W adatom on a free-standing 1H-MoTe2 monolayer containing a single top-layer Te vacancy (landing site when arriving from above) was studied in r2SCAN+rVV10, where its Bader charge of W equals 0.34 e, its Hirshfeld moment of W equals 0.00 μB, its net spin moment equals 0 μB, its shortest W-Mo distance equals 2.44 Å and its shortest W-Te distance equals 2.77 Å. one W atom on free-standing monolayer 1T-PtSe2 with one Pt vacancy (where it lands from above) was studied in r2SCAN+rVV10 (remark: the atom pulls one of the sheet's from its place), where its Bader charge of W equals 1.42 e, its Hirshfeld moment of W equals 1.43 μB, its net spin moment equals 2 μB and its shortest W-Se distance equals 2.48 Å. Within r2SCAN on r2SCAN+rVV10 geometries, a surface W atom (bonded to H and 10 W, and to N and C of the adsorbate; 0.2 Å above the adsorbate-free surface's top heavy atom; one of 2 alike) beside reacted Ti(NMe2)4 (split into C8H23N4Ti (on W) and H (on W)) on bare W(110) (coverage 0.88 per nm²) (remark: other products may be lower) is found to have a Bader charge of W (ground state) of 0.45 e and a Bader charge of W (with the core hole, counting its charge) of -0.12 e. Within r2SCAN meta-GGA, the V_Se-Mo_W complex in 2H-WSe2 (2H stacking, cell parameters taken from experiment, defect charge 0) is found to have a Bader charge of W (mean over 2 atoms 2.5 Å from the defect's centre) of 0.91 e, a Bader charge of Se (mean over 2 atoms 2.6 Å from the defect's centre) of -0.55 e, a Bader charge of Se (one atom 2.8 Å from the defect's centre) of -0.52 e, a Bader charge of Se (mean over 2 atoms 3.4 Å from the defect's centre) of -0.56 e, a Bader charge of W (mean over 2 atoms 3.5 Å from the defect's centre) of 1.08 e and a Bader charge of Se (mean over 2 atoms 3.5 Å from the defect's centre) of -0.51 e. W on Ru's site in amorphous Ru80P20 (mean over sites) was studied in r2SCAN meta-GGA (remark: a learned potential made the glass), where its Bader charge of W equals 0.95 e, its Bader volume of W equals 13.5 Å³, its magnetic moment of W equals 0.0 μB and its distance from W to its nearest atom equals 2.50 Å. W migration by the vacancy mechanism in ZrB2 (P6/mmm) (on Zr's site, paired with a vacancy of Zr) was studied in r2SCAN meta-GGA, where its Bader charge of W (in the lowest state) equals 0.98 e, its magnetic moment of W (in the lowest state) equals 0.0 μB, its relaxation volume (in the lowest state) equals -10.2 Å³, its shortest W-B distance (in the lowest state) equals 2.50 Å and its shortest W-Zr distance (in the lowest state) equals 3.15 Å. tungsten interstitial in amorphous Zr41Si11N48 (relaxation started from the biggest holes in the network, averaged over sites) was studied in r2SCAN meta-GGA (remark: a learned potential made the glass), where its Bader charge of W (at rest) equals 0.66 e, its Bader volume of W (at rest) equals 18.5 Å³, its magnetic moment of W (at rest) equals 0.0 μB and its distance from W to its nearest atom (at rest) equals 2.02 Å. A W atom (bonded to 1 O at 1.91 Å and 10 W at 2.70 to 3.30 Å; in the electrode's outer plane) in a stack of amorphous SiO2 between W(110) electrodes with 1.8 more O per nm² was studied in r2SCAN meta-GGA (remark: one small model of the interface; the stack has a lower, rebuilt form), where its Bader charge of W (ground state) equals 0.54 e. Within r2SCAN on r2SCAN+rVV10 geometries, a W atom (in F4H2NW; bonded to 4 F and N, and to N of the surface) of the adsorbed product of the step N-WF5* + NH3 → N-WF4(NH2)* + HF (earlier: WF6 binds at N-H and loses F as HF) on β-Si3N4(0001) slab terminated by 6.0 NH2 and 6.0 NH per square nanometer of surface (0.67 nm⁻² coverage) (remark: the product may have lower forms; less sure, as electrons probably drifted into a level that the hole pulls down) is found to have a Bader charge of W (with the core hole, counting its charge) of 2.82 e and an adsorbate's gain of Bader electrons with the core hole (which overstates the charge transfer) of 0.58. Within r2SCAN on r2SCAN+rVV10 geometries, a W atom (in F4W; bonded to 4 F, and to Ir of the surface) of the adsorbed product of the step WF5* → WF4* + F* (earlier: WF6 dissociates at its bond to F) on bare Ir(111) surface (0.98 nm⁻² coverage) (remark: the product may have lower forms) is found to have a Bader charge of W (ground state) of 2.67 e, a Bader charge of W (with the core hole, counting its charge) of 2.30 e and an adsorbate's gain of Bader electrons with the core hole (which overstates the charge transfer) of 1.18. Within r2SCAN meta-GGA, the V_Hf-W_Hf complex in ordered Hf0.5Zr0.5O2 (Pc, no. 7) (polar orthorhombic phase, Hf and Zr in alternate (001) planes, charge -2, atom: W with 7 O at 1.77 to 2.23 Å, part of the defect) is found to have a Bader charge of W (ground state) of 3.00 e. Within r2SCAN meta-GGA, tungsten hopping between interstitial positions in iridium oxide IrO2 (P4_2/mnm, no. 136) is found to have a Bader charge of W (at the transition state) of 2.12 e, a magnetic moment of W (at the transition state) of 0.74 μB, a relaxation volume (at the transition state) of 17.0 Å³, a shortest W-O distance (at the transition state) of 1.98 Å and a shortest W-Ir distance (at the transition state) of 2.52 Å. Within r2SCAN meta-GGA, vacancy-mediated tungsten diffusion in Ti3SiC2 (P6_3/mmc, no. 194) (substitutional on the Si site, paired with V_Si) is found to have a Bader charge of W (in the lowest state) of -0.77 e, a magnetic moment of W (in the lowest state) of 0.0 μB, a relaxation volume (in the lowest state) of 5.0 Å³, a shortest W-Ti distance (in the lowest state) of 2.65 Å and a shortest W-Si distance (in the lowest state) of 2.71 Å. The W_Si defect in 4H-SiC (4H polytype, charge +2, on the Si site with 4 C at 1.88 to 1.89 Å, atom: W with 4 C at 1.96 Å, part of the defect) was studied in r2SCAN meta-GGA, where its Bader charge of W (ground state) equals 1.90 e. Within r2SCAN meta-GGA, W on Au's site at the top of the slip by 1/6[11-2] on (111) in Au (Fm-3m, no. 225) is found to have a Bader charge of W (on the site nearest the fault plane) of 1.18 e, a distance from W to its nearest atom (on the site nearest the fault plane) of 2.802 Å, a Bader charge of W (far from the fault) of 1.18 e, a distance from W to its nearest atom (far from the fault) of 2.863 Å and a relaxation volume (far from the fault) of -1.3 Å³.